DFT results

Within r2SCAN meta-GGA, an O atom (bonded to 3 Ga; to 3 Ga and 1 Zn without the defect; 1.96 Å from the defect) at an O vacancy (charge +2; the missing O was bonded to 1 In, 1 Ga and 1 Zn; nearest metals Zn at 2.0 Å, Ga at 2.3 Å, In at 2.5 Å, Ga at 3.1 Å and Ga at 3.3 Å) in amorphous InGaZnO4 (remark: such values missed their lab check; a learned potential made the glass) is found to have a quadrupole coupling C_Q of ¹⁷O of 3.58 MHz and a field-gradient asymmetry η of 0.26.